Formula & Space group & Method & L* & CIELAB red-green coordinate a* & Colour coordinate b* & C*$_{ab}$ \\
\hline
Ni$_4$LaP$_2$ & P4$_2$/mnm & r²SCAN & 75 & 4 & 9 & 10 \\